RPA@PBEsol predicts that RuIr2 [P-3m1] (remark: doubtful: it includes the strain energy of another functional's geometry) has a formation energy of 0.00 eV/atom.
DFT-PBEsol predicts that Ga5AlP3N3 [P3m1] has an elastic constant C44 of 49.68 GPa, a Poisson's ratio (Hill average) of 0.284, a Vickers hardness (empirical estimate) of 8.453 GPa, a longitudinal speed of sound in a polycrystal of 6.390 km/s, a transverse speed of sound in a polycrystal of 3.508 km/s and an elastic Debye temperature of 466.7 K.
DFT-HSE06 predicts that Na4AgF4Br [Cm] (remark: doubtful: the cell and its end members may not have kept one structure) has an energy of mixing from Ag5F4Br and Na5F4Br in the I4/m structure of -2.853 meV/atom.
r2SCAN+rVV10 gives InAgCu2Sn8 [I4/mmm] a formation energy of 0.11 eV/atom.
DFT-PBEsol gives Ca2SiGeO6 [Fm-3m] a hole mass (harmonic mean over directions) of 0.881 m_e, a shear modulus (Hill average) of 141.8 GPa, a Young's modulus (Hill average) of 347.5 GPa, a highest zone-centre vibration of the computed cell of 896.3 cm⁻¹, a Poisson's ratio (Hill average) of 0.225 and a longitudinal speed of sound in a polycrystal of 9.210 km/s.
PET-OMat-S (machine-learned potential) predicts that Ba3PtAu2P3 [R32] has a volume of 25.8 Å³/atom.
SOGGA gives CoAlO3 [R-3] a volume of 8.5 Å³/atom.
MACE-MPA-0 (machine-learned potential) gives Ga3AlAs4 [Amm2] a volume of 23.6 Å³/atom.
DFT-r2SCAN predicts that LaMo2Ga2C [P4/mmm] (on the lattice of LaMo2Si2C) has a lowest optical phonon at the zone centre (negative if imaginary) of 133.2 cm⁻¹.
DFT-HSE06 predicts that gadolinium oxybromide [P4/nmm] (remark: without LO-TO splitting) has a highest zone-center phonon frequency of 640 cm-1.
DFT-HSE06 predicts that MgCdZn2Se2S2 [C2] has a computed band gap of 2.71 eV.
DFT-PBEsol predicts that wurtz-stannite copper zinc silicon sulfide (+2.25% uniaxial strain along [001], other dimensions held) (remark: doubtful) has a mean electronic relative permittivity of 7.729 and a long-wavelength refractive index (mean over directions) of 2.780.
DFT-r2SCAN gives Ca2CdSeO6 [R3] (on the lattice of Ca2CdTeO6) a mean distance to the nearest neighbour of 1.986 Å and a mean distance from the Se site to its 6 nearest neighbours of 1.842 Å.
HISS predicts that Pd2AgAs [Fm-3m] has a bulk modulus of 143 GPa.
DFT-r2SCAN gives HfPt4 [I4/m] a density of 19.75 g/cm³, a mean distance to the nearest neighbour of 2.811 Å, a lattice constant a of 6.339 Å, a lattice constant c of 4.012 Å and a mean distance from the Hf site to its 12 nearest neighbours of 2.841 Å.
DFT-PBEsol gives Ba2NbSnO6 [P4/mmm] an elastic constant C33 of 231.6 GPa, an elastic constant C44 of 73.93 GPa, a Poisson's ratio (Hill average) of 0.209, a longitudinal speed of sound in a polycrystal of 5.697 km/s, a transverse speed of sound in a polycrystal of 3.454 km/s and an elastic Debye temperature of 470.2 K.